Al on Si's site near the interface of Si3N4 on the polar faces of Al0.25Ga0.75N, 1.7 Å into the amorphous Si3N4 from interface 1, the metal face, (0001), of Al0.25Ga0.75N against Si3N4, at a site bonded to 4 N by HISS (remark: one site in one model; involves a charge at which the stack's own anions bond to each other; the same calculation in HSE06 missed its lab check) → spacing of the (q/q−1) and (q+1/q) charge transition levels, U_eff = ε(q/q−1) − ε(q+1/q), at q = 0 0.76 eV
H interstitial near the o-HfO2(100)/a-SiO2 interface, 2.8 Å into the amorphous SiO2 from interface 2, bonded to 1 O at charge +1, bonded to 1 Hf + 1 Si at charge -1 by hybrid DFT (HSE06) (remark: one site in one model; its depth differs with its charge; this method missed its lab check) → spacing of the (q/q−1) and (q+1/q) charge transition levels, U_eff = ε(q/q−1) − ε(q+1/q), at q = 0 -3.91 eV
S_O near the a-Al2O3/monolayer MoS2 interface, 6.6 Å into the amorphous Al2O3 from interface 1, at a site bonded to 3 Al by r2SCAN+rVV10 (remark: one site in one model; includes a wider rearrangement of the stack; the same calculation in HSE06 missed its lab check) → spacing of the (q/q−1) and (q+1/q) charge transition levels, U_eff = ε(q/q−1) − ε(q+1/q), at q = +1 -1.53 eV
missing Si atom near the SiO2/4H-SiC(11-20) interface, 6.8 Å into the 4H-SiC from interface 1, at a site bonded to 4 C by TASK (remark: one site in one model; the defect moves or rebonds away from this site; the same calculation in HSE06 missed its lab check) → spacing of the (q/q−1) and (q+1/q) charge transition levels, U_eff = ε(q/q−1) − ε(q+1/q), at q = +1 1.01 eV, spacing of the (q/q−1) and (q+1/q) charge transition levels, U_eff = ε(q/q−1) − ε(q+1/q), at q = 0 -1.13 eV, spacing of the (q/q−1) and (q+1/q) charge transition levels, U_eff = ε(q/q−1) − ε(q+1/q), at q = -1 1.21 eV
a Ge dangling bond (backed by two Ge and one O) near the interface of SiO2 on Ge(001), 0.6 Å into the Ge from interface 1 by DFT (r2SCAN) (remark: one site in one model; the same calculation in HSE06 failed its lab check on Si and SiC) → spacing of the (q/q−1) and (q+1/q) charge transition levels, U_eff = ε(q/q−1) − ε(q+1/q), at q = 0 -0.04 eV
extra O atom at an interstitial site near the amorphous Al2O3/amorphous In3GaZn2O8 interface, 2.6 Å into the amorphous In3GaZn2O8 from interface 2, bonded to 1 O + 1 Zn at charge +1, bonded to 1 Ga + 1 In + 1 Zn at charge -2 by hybrid DFT (HSE06) (remark: one site in one model; its depth differs with its charge; this method missed its lab check) → spacing of the (q/q−1) and (q+1/q) charge transition levels, U_eff = ε(q/q−1) − ε(q+1/q), at q = -1 -0.24 eV
Ge vacancy near the interface of HfO2/SiO2 on Si0.75Ge0.25(001) pseudomorphically strained to Si, 3.1 Å into the Si0.75Ge0.25 from interface 4, the lower (001) face of Si0.75Ge0.25 against SiO2, at a site bonded to 2 Ge + 2 Si by DFT (r2SCAN) (remark: one site in one model; not converged with the cell's size; the same calculation in HSE06 missed its lab check) → spacing of the (q/q−1) and (q+1/q) charge transition levels, U_eff = ε(q/q−1) − ε(q+1/q), at q = 0 0.29 eV, spacing of the (q/q−1) and (q+1/q) charge transition levels, U_eff = ε(q/q−1) − ε(q+1/q), at q = -1 0.26 eV
H interstitial adjacent to the In-terminated InAs(001)/Al2O3 interface, 2.0 Å into the InAs from interface 2, the lower cation-terminated (001) face of InAs against Al2O3, bonded to 1 As at charge +1, bonded to 1 In at charge -1 by HISS (remark: one site in one model; includes a wider rearrangement of the stack; not converged with the cell's size; the same calculation in HSE06 missed its lab check) → spacing of the (q/q−1) and (q+1/q) charge transition levels, U_eff = ε(q/q−1) − ε(q+1/q), at q = 0 -1.31 eV
extra H atom at an interstitial site near the amorphous HfO2/amorphous In2O3 interface, 3.4 Å into the amorphous HfO2 from interface 1, bonded to 1 O at charge +1, bonded to 2 Hf at charge -1 by HISS (remark: one site in one model; not converged with the cell's size; its depth differs with its charge; the same calculation in HSE06 missed its lab check) → spacing of the (q/q−1) and (q+1/q) charge transition levels, U_eff = ε(q/q−1) − ε(q+1/q), at q = 0 -5.57 eV
interstitial O in a non-crystalline In-Ga-Zn mixed oxide (In:Ga:Zn = 1:3:2 by moles of metal), at a site where it rests at charge 0 as a peroxide ion, with O bonded to Ga at 1.88 Å, Zn at 2.05 Å, and O bonded to Zn at 2.13 Å, In at 2.21 Å by DD-PBE0 (remark: a learned potential made the glass; not checked against measurements, and a related check on crystals missed; a single hole may be bound too weakly; one site in one model; includes a lasting rearrangement of the glass) → U_eff -0.88 eV
V_O near the HfO2/GaAs(110) interface, 0.8 Å into the amorphous HfO2 from interface 1, the upper (110) face of GaAs against HfO2, at a site bonded to 1 Ga + 2 Hf by TASK (remark: one site in one model; a lower structure may be missing; the same calculation in HSE06 missed its lab check) → spacing of the (q/q−1) and (q+1/q) charge transition levels, U_eff = ε(q/q−1) − ε(q+1/q), at q = +1 -0.12 eV
near-interface hydrogen interstitial in a-HfO2/ML-WS2, 6.0 Å into the amorphous HfO2 from interface 1, bonded to 1 O at charge +1, bonded to 2 Hf at charge -1 by r2SCAN+rVV10 (remark: one site in one model; not converged with the cell's size; its depth differs with its charge; the same calculation in HSE06 missed its lab check) → spacing of the (q/q−1) and (q+1/q) charge transition levels, U_eff = ε(q/q−1) − ε(q+1/q), at q = 0 -2.97 eV
a Si vacancy near the interface of Si2N2O on Si(001), 3.5 Å into the Si from interface 2, at a site bonded to 4 Si by TASK (remark: one site in one model; a nearby site is lower; a lower state of another sort isn't counted; includes a wider rearrangement of the stack; its rebonding leaves an atom further out short of a bond; not converged with the cell's size; the same calculation in HSE06 missed its lab check) → spacing of the (q/q−1) and (q+1/q) charge transition levels, U_eff = ε(q/q−1) − ε(q+1/q), at q = +1 0.86 eV
interstitial carbon close to the interface of Al2O3 with the (0001) face of 4H-SiC, 4.0 Å into the amorphous Al2O3 from interface 2, the C face, (000-1), of 4H-SiC against Al2O3, bonded to 1 Al + 2 O at charge +2, bonded to 5 Al at charge -4 by TASK (remark: one site in one model; includes a wider rearrangement of the stack; the defect moves or rebonds away from this site; not converged with the cell's size; its depth differs with its charge; the same calculation in HSE06 missed its lab check) → spacing of the (q/q−1) and (q+1/q) charge transition levels, U_eff = ε(q/q−1) − ε(q+1/q), at q = -3 0.58 eV
Se vacancy (V_Se) close to the interface between amorphous Al2O3 and the underlying monolayer WSe2, 1.6 Å into the monolayer WSe2 from interface 1, at a site bonded to 3 W by r2SCAN+rVV10 (remark: one site in one model; includes a wider rearrangement of the stack; the same calculation in HSE06 missed its lab check) → spacing of the (q/q−1) and (q+1/q) charge transition levels, U_eff = ε(q/q−1) − ε(q+1/q), at q = -1 0.60 eV
near-interface V_Al, SiO2 on the polar faces of Al0.25Ga0.75N, 5.8 Å into the Al0.25Ga0.75N from interface 1, the metal face, (0001), of Al0.25Ga0.75N against SiO2, at a site bonded to 4 N by TASK (remark: one site in one model; the defect moves or rebonds away from this site; not converged with the cell's size; a broken-symmetry spin state; the same calculation in HSE06 missed its lab check) → spacing of the (q/q−1) and (q+1/q) charge transition levels, U_eff = ε(q/q−1) − ε(q+1/q), at q = +1 -0.09 eV
gallium vacancy in the vicinity of the interface between a pseudomorphic Al0.5Ga0.5N layer and GaN(0001), 1.6 Å into the Al0.5Ga0.5N from interface 1, the Ga face, (0001), of GaN against Al0.5Ga0.5N, at a site bonded to 4 N by TASK (remark: one site in one model; the same calculation in HSE06 missed its lab check) → spacing of the (q/q−1) and (q+1/q) charge transition levels, U_eff = ε(q/q−1) − ε(q+1/q), at q = -1 0.42 eV, spacing of the (q/q−1) and (q+1/q) charge transition levels, U_eff = ε(q/q−1) − ε(q+1/q), at q = -2 0.41 eV
interstitial In near the a-SiO2/a-InGaZnO4 interface in structure model 2, 3.7 Å into the amorphous SiO2 from interface 2, bonded to 4 O at charge +3, bonded to 1 O at charge +1 by TASK (remark: one site in one model; includes a wider rearrangement of the stack; not converged with the cell's size; an unsure charge correction; the same calculation in HSE06 missed its lab check) → spacing of the (q/q−1) and (q+1/q) charge transition levels, U_eff = ε(q/q−1) − ε(q+1/q), at q = +2 -1.49 eV
interstitial O near the interface of amorphous Al2O3 on amorphous InGaZnO4, 0.9 Å into the amorphous Al2O3 from interface 2, bonded to 2 O at charge +2, bonded to 3 Al at charge -2 by TASK (remark: one site in one model; not converged with the cell's size; the same calculation in HSE06 missed its lab check) → spacing of the (q/q−1) and (q+1/q) charge transition levels, U_eff = ε(q/q−1) − ε(q+1/q), at q = -1 -0.25 eV
substitutional Ga on the As site near the interface of Al2O3 on cation-terminated In0.5Ga0.5As(001), 7.9 Å into the In0.5Ga0.5As from interface 2, the lower cation-terminated (001) face of In0.5Ga0.5As against Al2O3, at a site bonded to 2 Ga + 2 In by hybrid DFT (HSE06) (remark: one site in one model; not converged with the cell's size; this method missed its lab check) → spacing of the (q/q−1) and (q+1/q) charge transition levels, U_eff = ε(q/q−1) − ε(q+1/q), at q = +1 0.27 eV
a Ge vacancy near the interface of HfO2/SiO2 on Si0.5Ge0.5(001) strained to Si, 1.7 Å into the Si0.5Ge0.5 from interface 1, the upper (001) face of Si0.5Ge0.5 against SiO2, at a site bonded to 4 Si by hybrid DFT (HSE06) (remark: one site in one model; a nearby site is lower; a lower state of another sort isn't counted; includes a wider rearrangement of the stack; not converged with the cell's size; this method missed its lab check) → spacing of the (q/q−1) and (q+1/q) charge transition levels, U_eff = ε(q/q−1) − ε(q+1/q), at q = -1 0.44 eV
interstitial H near the interface of Al2SiO5 on GaN(0001), 5.1 Å into the GaN from interface 2, the N face, (000-1), of GaN against Al2SiO5, bonded to 1 N at charge +1, bonded to 3 Ga at charge -1 by DFT (r2SCAN) (remark: one site in one model; the same calculation in HSE06 missed its lab check) → spacing of the (q/q−1) and (q+1/q) charge transition levels, U_eff = ε(q/q−1) − ε(q+1/q), at q = 0 -2.26 eV